DD-PBE0 on HSE06 geometries gives H<sub>i</sub>-Ge<sub>Si</sub> in α-quartz SiO<sub>2</sub> (charge 0, spin 1/2, about C1 symmetry, nucleus: O with 1 Si at 1.62 Å and 1 Ge at 1.80 Å, 1.8 Å from the atom with the most spin) (remark: this charge is never the stable one) an isotropic ¹⁷O hyperfine coupling a of -60.3 MHz, an axial ¹⁷O hyperfine coupling b (A∥ = a + 2b) of -19.1 MHz, a quadrupole coupling eQVzz/h of ¹⁷O of -5.42 MHz and a net spin on the atom (in its Voronoi cell) of 0.106 electrons.
PBEsol on HSE06 geometries gives H<sub>i</sub>-H<sub>i</sub> in m-HfO<sub>2</sub> (charge +1, spin 1/2, about C1 symmetry, nucleus: O with 4 Hf at 2.12 to 2.28 Å, 2.13 Å from the atom with the most spin) (remark: this charge is never the stable one) an isotropic ¹⁷O hyperfine coupling a of 0.30 MHz, an axial ¹⁷O hyperfine coupling b (A∥ = a + 2b) of -5.78 MHz, a quadrupole coupling eQVzz/h of ¹⁷O of -0.32 MHz and a net spin on the atom (in its Voronoi cell) of 0.073 electrons.